formula; space group; system; theory; result
NaBaPdH3; P63/mmc; (10-11) face, terminated by a half layer of Na, with BaH beneath, from the bulk band edges; HSE06 hybrid DFT; ionisation energy 2.9 eV
matlockite-type strontium fluorochloride; -; chlorine vacancy defect; r²SCAN with HSE06 band edges; luminescence band width at room temperature for capture of a hole by the defect with charge 0 0.59 eV